Task: estimate the transition-state theory on rev-vdW-DF2//r²SCAN+rVV10 result for the reaction 2 C2H5S* → C4H10S* + S* at a full inhibitor layer of ethanethiol (bound by EtSH → C2H5S* + ½ H2; 5.0 per nm²) on bare TiN(100) surface (A = 1.78 nm² per cell) (remark: r2SCAN+rVV10 missed its lab check on layers' densities and losses; other bonds change too; the products may lie far above their lowest places; with estimated vibrations).
Answer: common logarithm of the rate coefficient for the reverse process (per second) at 250 °C 1.1

Q: What does transition-state theory on rev-vdW-DF2//r²SCAN+rVV10 give for bis(cyclopentadienyl)ruthenium adsorbed on OH-terminated 4H-SiC(0001) (one OH per surface Si atom) (0.98 nm² slab cell, gas phase at 10 Pa) (remark: not checked against measurements; on the hexagonally stacked one of this polytype's two terraces)?
A: The log10(θ) at adsorption-desorption equilibrium for the intact molecule, 250 °C, reactions ignored is -8.8.

Task: estimate the r²SCAN+rVV10 result for the reaction [C6H6O3P]* + Ru(tmm)(CO)3 → [C6H6O3P]Ru(tmm)(CO)2* + CO (Ru(tmm)(CO)3 = tricarbonyl(trimethylenemethane)ruthenium) at a full inhibitor layer of phenylphosphonic acid (bound by PhPO3H2 → PC6H6O3* + ½ H2; 1.9 per nm²) on Ru(0001) (clean surface) (A = 1.57 nm² per cell).
Answer: Bader atomic charge of the O atom taking part in the reaction, at the transition state -1.41 e, Bader atomic charge of the Ru atom taking part in the reaction, at the transition state 0.89 e and Bader atomic charge of the C atom taking part in the reaction, at the transition state 1.09 e

Task: estimate the transition-state theory on r²SCAN+rVV10 result for the reaction [C4H9S]* + HfCl4 → Cl* + [C4H9S]HfCl3 at a full inhibitor layer of butanethiol (bound by BuSH + OH* → C4H9S* + H2O; 5.8 per nm²) on hydroxylated (0001) face of hexagonal La2O3 at an areal OH density of 10.0 nm⁻² (1.20 nm² slab cell, gas phase at 10 Pa) (remark: not checked against measurements; a higher saddle may lie on the way; from a constrained structure, not a true saddle; other bonds change too; the slab has a lower form; the surface has many forms, and lower ones may exist; with estimated vibrations).
Answer: log₁₀ of the Arrhenius prefactor for the surface reaction starting from the adsorbed state, in s⁻¹, at 250 °C 10.4 and log10(k/s⁻¹) from the adsorbed state at 250 °C -9.8

Q: What does transition-state theory on r²SCAN+rVV10 give for the reaction [C7H17NO2Si]H* + Hf(NMe2)4 → [C7H17NO2Si]Hf(NMe2)3* + HNMe2 (Hf(NMe2)4 = tetrakis(dimethylamido)hafnium) at a full inhibitor layer of (3-aminopropyl)triethoxysilane (bound by APTES → SiC7H18NO2* + C2H5O*; 1.3 per nm²) on bare W(110) (1.48 nm² cell, gas at 10 Pa) (remark: not checked against measurements; the reference layer relaxed to a lower form; with estimated vibrations)?
A: The Arrhenius activation energy for reaction from the adsorbed state (250 °C) is 0.67 eV, the log₁₀ of the Arrhenius prefactor for the surface reaction starting from the adsorbed state, in s⁻¹, at 250 °C is 8.5, the log10(k/s⁻¹) from the adsorbed state at 250 °C is 2.1, the common logarithm of the rate coefficient for the reverse process (per second) at 250 °C is 7.7, the Arrhenius activation energy for desorption of the gaseous product at 250 °C is 0.75 eV and the log10 of the prefactor of desorption of the gaseous product in s⁻¹ at 250 °C is 18.2.

Q: What does rev-vdW-DF2//r²SCAN+rVV10 give for the reaction [C4H9S]* + MoCl5 → Cl* + [C4H9S]MoCl4 at a full inhibitor layer of butanethiol (bound by BuSH → C4H9S* + ½ H2; 7.0 per nm²) on bare Rh(111) (0.99 nm² cell) (remark: not checked against measurements; a surface atom is drawn up, over an unknown barrier; an inhibitor lifts off the surface, over an unknown barrier; from a constrained structure, not a true saddle; its electronic state is in doubt; r2SCAN+rVV10's magnetism here may be an artefact; the adsorbed precursor is ionized, so this holds only at about one per cell)?
A: The activation barrier relative to the adsorbed state is 3.93 eV.

Task: estimate the r²SCAN+rVV10 result for H2 adsorbed on amorphous TiO2 with 4.1 OH per nm², carrying the product of O-H* + RuCp2 → O-Ru(C5H5)* + CpH (1.46 nm² cell) (remark: includes a rearrangement of the surface; one patch of a glass that a learned potential made).
Answer: nearest-neighbour distance from the molecule's H to surface Ru 1.72 Å, largest adsorption-induced H–H bond stretch in the molecule 19 % and net Bader charge on the adsorbed molecule -0.04 e

Q: What does rev-vdW-DF2//r²SCAN+rVV10 give for the reaction [C6H5N]H* + MoO2Cl2 → [C6H5N]MoOCl2(OH)* at a full inhibitor layer of aniline (bound by aniline + OH* → C6H6N* + H2O; 3.6 per nm²) on wurtzite CoO(0001) with 5.7 bridging OH per nm² (a model of cobalt's native oxide) (1.40 nm² cell) (remark: not checked against measurements; an unconfirmed saddle; its electronic state is in doubt; this method nearly closes the oxide's gap)?
A: The energy of the transition state with respect to the separated reactants is 0.53 eV and the activation barrier relative to the adsorbed state is 2.40 eV.

Task: estimate the transition-state theory on rev-vdW-DF2//r²SCAN+rVV10 result for H2 adsorbed on a full inhibitor layer of butyl(dimethylamino)dimethylsilane (bound by SiMe2(nBu)(NMe2) + H* → SiC6H15* + C2H7N; 2.7 per nm²) on amorphous Al2O3 with 7.2 OH per nm² (1.11 nm² cell, gas at 10 Pa) (remark: r2SCAN+rVV10 missed its lab check on layers' densities and losses; one patch of a glass that a learned potential made; the slab has a lower form).
Answer: log10(θ) at adsorption-desorption equilibrium for the intact molecule, 250 °C, reactions ignored -9.5

Q: What does transition-state theory on HSE06-D3(BJ)//r²SCAN+rVV10 give for the reaction O-H* + Y(MeCp)3 → O-Y(MeCp)2* + MeCpH (Y(MeCp)3 = tris(methylcyclopentadienyl)yttrium) at a full inhibitor layer of butanethiol (bound by BuSH + OH* → C4H9S* + H2O; 3.3 per nm²) on amorphous HfO2 surface with an OH density of 6.7 nm⁻² (1.19 nm² slab cell, gas phase at 10 Pa) (remark: not checked against measurements; a spectator ligand has slipped on or left its metal; a surface atom is drawn up, over an unknown barrier; an unconfirmed saddle; crowded by its periodic images; one patch of a glass that a learned potential made; with estimated vibrations)?
A: The log10(k/s⁻¹) from the adsorbed state at 250 °C is -9.0.

Q: What does transition-state theory on r²SCAN+rVV10 give for the reaction Hf(NMe2)4 → Hf(NMe2)3* + NMe2* (Hf(NMe2)4 = tetrakis(dimethylamido)hafnium) on bare tetragonal W2N(001), of the β-Mo2N type (1.46 nm² cell, gas at 10 Pa) (remark: this method missed its lab check on sticking probabilities; the saddle may be that of another motion; the slab has a lower form; with estimated vibrations)?
A: The log₁₀ of the Arrhenius prefactor for the surface reaction starting from the adsorbed state, in s⁻¹, at 250 °C is 13.4 and the log10(k/s⁻¹) from the adsorbed state at 250 °C is 8.6.

Q: What does transition-state theory on ωB97M-V//r²SCAN+rVV10 give for the reaction O-H* + Hf(MeCp)2Me(OMe) → O-Hf(MeCp)2(OMe)* + CH4 (Hf(MeCp)2Me(OMe) = methoxo(methyl)bis(methylcyclopentadienyl)hafnium) on α-cristobalite SiO2(101) with 4.9 single silanols per nm² (1.63 nm² cell, gas at 10 Pa) (remark: r2SCAN+rVV10 missed its lab check on sticking probabilities; an upper limit; with estimated vibrations)?
A: The log10(k/s⁻¹) from the adsorbed state at 250 °C is 2.1.